Calculated properties

We ran r2SCAN meta-GGA on Sc4Zr3O12 (P-1) and found that its B_0 is 193 GPa.

When BaIrGa3 (Imma) is calculated with r2SCAN meta-GGA, the Ga 4p electron count per atom (filled states) is 2.3 and the normalized first moment of the occupied Ga 4p projected density of states about E_F is -3.41 eV.

When LaRuH5 (P21/m) is calculated with r2SCAN meta-GGA, the La 5d electron count per atom (filled states) is 1.8, the normalized first moment of the occupied La 5d projected density of states about E_F is -4.43 eV, the La 4f electron count per atom (filled states) is 0.2, the normalized first moment of the occupied La 4f projected density of states about E_F is -3.18 eV, the Ru 4d electron count per atom (filled states) is 7.4 and the normalized first moment of the occupied Ru 4d projected density of states about E_F is -3.42 eV.

We ran r2SCAN meta-GGA on Ag2TeS (P21) and found that its m_e* (DOS) is 0.70 m0, its effective DOS N_c (T = 300 K) is 1.5e+19 per cm³, its energy offset of the second conduction band from the first is 0.00 eV, its hole effective mass m_h* is 0.68 m0, its valence band DOS mass is 1.1 m0 and its valence band effective density of states N_v at room temperature is 3e+19 per cm³.

When rhombohedral LuZn3GaO6 (R3m) is calculated with r2SCAN meta-GGA, the energy separation ΔE to the next valence band is 0.00 eV.

We ran r2SCAN+U on orthorhombic Fe(NH3)2PO4 (Pnma) and found that its electron effective mass m_e* along the b direction is 45 m0.

When hexagonal LuAuGe (P63mc) is calculated with r2SCAN meta-GGA, the Lu 5d projected DOS at the Fermi level (states/eV per Lu atom) is 0.18, the Lu 4f projected DOS at the Fermi level (states/eV per Lu atom) is 0.00, the Au 5d projected DOS at the Fermi level (states/eV per Au atom) is 0.036, the Ge 4s projected DOS at the Fermi level (states/eV per Ge atom) is 0.009 and the Ge 4p projected DOS at the Fermi level (states/eV per Ge atom) is 0.050.

We ran r2SCAN meta-GGA on orthorhombic V2WCr2 (Cmcm) and found that its theoretical band gap E_g is 0.00 eV.